1. La3SnSb2 [Immm], (100) face, film thickness 9.0 Å: r2SCAN+SOC E_surf 0.93 J m-2
2. Sc5Ru4Ga [P4/mmm], (101) face, film thickness 9.4 Å: HSE06 (remark: doubtful: it includes the strain energy of another functional's geometry) E_surf 2.15 J m-2
3. β′-TiNi2Al, (110) face, film thickness 8.2 Å: r2SCAN+rVV10 (remark: doubtful: it includes the strain energy of another functional's geometry) E_surf 2.23 J m-2
4. Rb2PuCl6 [P-3m1], (10-10) face, film thickness 6.3 Å: PBEsol+U (remark: doubtful: it includes the strain energy of another functional's geometry) E_surf 0.09 J m-2
5. HfZr3S6 [C2/m], (010) face, film thickness 21.3 Å: optB88-vdW (remark: doubtful: it includes the strain energy of another functional's geometry) E_surf 0.88 J m-2
6. double perovskite Sr2LuBiO6, (010) face, film thickness 5.9 Å: PBEsol E_surf 1.13 J m-2
7. antimony oxysulfide (Sb2OS2) [Cmc2_1], (100) face, film thickness 3.9 Å: PBEsol E_surf 0.22 J m-2
8. TaMo2C [P6_3/mmc], (11-20) face, film thickness 6.0 Å: PET-OMat-S (machine-learned potential) E_surf 2.63 J m-2
9. dititanium carbide (Ti2C) [Pnma], (100) face, film thickness 9.9 Å: HSE06 (remark: doubtful: it includes the strain energy of another functional's geometry) E_surf 2.87 J m-2
10. AgCu3 [R-3m], (11-20) face, film thickness 6.6 Å: r²SCAN E_surf 1.31 J m-2
11. HZO (HfZrO4) [I4_1/amd], (110) face, film thickness 5.3 Å: LDA (remark: doubtful: it includes the strain energy of another functional's geometry) E_surf 2.15 J m-2
12. Ta2VMo3 [P4/mmm], (101) face, film thickness 6.0 Å: PBEsol E_surf 3.43 J m-2
13. NiCo2Ge2 [P-6m2], (11-20) face, film thickness 7.7 Å: r2SCAN+rVV10 (remark: not the ground state) E_surf 1.72 J m-2
14. Hf2ZrCoCu2Al3 [Amm2], (010) face, film thickness 11.1 Å: HSE12s (remark: doubtful: it includes the strain energy of another functional's geometry) E_surf 2.01 J m-2
15. ZrGeO4 [I41/amd], (110) surface, 11.9 Å film: rigid-ion Morse (force field) E_surf 1.93 J m-2
16. Ga5AlN3As3 [P31m], (10-10) surface, 5.3 Å film: vdW-DF-cx (remark: doubtful: it includes the strain energy of another functional's geometry) E_surf 0.45 J m-2
17. LaIrAs2 [R-3m], (11-20) surface, 6.1 Å film: PET-OMat-S (machine-learned potential) E_surf 0.98 J m-2
18. NbW2Mo8 [C2/m], (001) face, film thickness 11.9 Å: r2SCAN+SOC (remark: doubtful: it includes the strain energy of another functional's geometry) E_surf 3.49 J m-2
19. Hf4NbN4 [I4/m], (001) face, film thickness 6.8 Å: HSE06 (remark: doubtful: it includes the strain energy of another functional's geometry) E_surf 1.74 J m-2
20. beta-SrHN, (001) face, film thickness 11.1 Å: vdW-DF-cx (remark: doubtful: it includes the strain energy of another functional's geometry) E_surf 0.54 J m-2
21. PdZn3 [I4/mmm], (100) face, film thickness 3.7 Å: optB88-vdW (remark: doubtful: it includes the strain energy of another functional's geometry) E_surf 1.23 J m-2
22. OsBiSe [P2_1/c], (100) face, film thickness 12.0 Å: PET-OMat-S (machine-learned potential) E_surf 0.88 J m-2
23. Rb2NaP [P6_3/mmc], (10-10) face, film thickness 13.7 Å: HSE06 (remark: doubtful: it includes the strain energy of another functional's geometry) E_surf 0.40 J m-2
24. InAlS2 [I4/mcm], (100) surface, 3.9 Å film: LDA E_surf 0.47 J m-2
25. NbMoPt4 [Pmmm], (110) face, film thickness 4.5 Å: PET-OMat-S (machine-learned potential) E_surf 1.80 J m-2
26. HfCo6Si6 [P6/mmm], (10-11) face, film thickness 3.7 Å: HSE06 (remark: doubtful: it includes the strain energy of another functional's geometry) E_surf 2.28 J m-2
27. rock-salt SrS [Fm-3m], (110) surface, 6.3 Å film: HSE06 E_surf 0.93 J m-2
28. SrTiN2 [P4/nmm], (100) face, film thickness 17.3 Å: r²SCAN E_surf 1.36 J m-2
29. Zr2Al3 [P4/m], (110) face, film thickness 4.7 Å: HSE06 (remark: doubtful: it includes the strain energy of another functional's geometry) E_surf 2.15 J m-2
30. TaW4 [I4/m], (100) surface, 14.2 Å film: r2SCAN+SOC (remark: doubtful: it includes the strain energy of another functional's geometry) E_surf 3.88 J m-2
31. zinc diarsenide (ZnAs2) [P4_32_12], (001) face, film thickness 19.3 Å: PET-OMAD-S (machine-learned potential) E_surf 0.41 J m-2
32. NbRh [P4/mmm], (101) face, film thickness 4.6 Å: r2SCAN+D3(BJ) (remark: doubtful: the cells may differ in a second way, such as a distortion that only some of them made, so their differences needn't come from the stated change) E_surf 2.63 J m-2